Crystal  Space group  Case  Method  Calculated bandgap [eV]  experimental value
ScGa3N3As  P3m1  -  DFT (r2SCAN)  0.00  -
Cd6ZnTe7  R3m  -  r²SCAN+rVV10  1.15  -
zinc-blende CdS  F-43m  -1.5% uniaxial strain along [111]  QSGW  2.60  unstrained CdS (zincblende, F-43m): band gap = 2.4 eV (300 K, direct)
HfZrSnS6  Cm  +2% biaxial strain in the (001) plane  CAM-B3LYP  4.28  -
CsAcSe2  P63/mmc  +1.6% biaxial strain in the (11-20) plane, other dimensions held  optB86b-vdW  2.39  -
InHfSb  P4/nmm  -  hybrid DFT (HSE06)  0.00  -
Ra4BiP3H4  R3m  -  r²SCAN+rVV10  0.87  -
YLuAl2O6  R-3  -  DFT (LDA)  4.41  -
thortveitite (Sc2Si2O7)  -  -  GW (G0W0 from HSE06)  7.89  -
V6CO2  P-31m  -  DFT-PBEsol  0.00  -
Rb2AgBiCl6  Fm-3m  -  mBJ  2.67  -
Ca5MgTe6  P31m  -  HSEsol  2.72  -
Ba2AlBiO6  Fm-3m  -  hybrid DFT (HSE06)  1.46  -
La2Ag  I4/mmm  -  DFT-PBEsol  0.00  -
Hf2PdGa  Fm-3m  -  hybrid DFT (HSE06)  0.00  -
SrSn2Se3  P-3m1  using the CaSn2Se3 cell parameters  hybrid DFT (HSE06)  0.59  -